Calculated properties

As2 Fe6 Si1 (#189) was studied in PBE, where its total magnetic moment per atom equals 1.2 μB per atom.
iron molybdenum nitride (Fe2Mo3N6) (#162) (transition: Curie) was studied in r2SCAN, where its magnetic disordering energy equals 30 meV per spin, its proportion of spin magnitude preserved under magnetic disorder equals 98 % and its pressure difference Δp (magnetically disordered minus ordered) equals -0.4 GPa.